DFT results

* Co2Al3 [P-3m1]: RPA@PBEsol (remark: doubtful: it includes the strain energy of another functional's geometry) formation energy from the elements -0.35 eV/atom
* Ti$_{3}$ScN$_{4}$ [P6$_{3}$/mmc, No. 194]: GFN1-xTB (tight binding) lowest optical phonon frequency at Γ (imaginary shown as negative) 55.61 cm^-1